KBaHgSbO6 in F-43m
functional: r2SCAN+rVV10
net magnetic moment: 0.00 μB/atom